## ZnWO4 (P2/c)
HSE06+D3 results
calculated least direct gap: 4.56 eV
calculated band gap with spin-orbit coupling: 4.52 eV
density: 8.03 g/cm³
energy above competing phases: -51 meV/atom
experimental value: density = 7.8 g/cm³ (experimental density)

## CeSiO4 (#141)
HSE06 results
calculated least direct gap: 3.23 eV
calculated band gap with spin-orbit coupling: 3.09 eV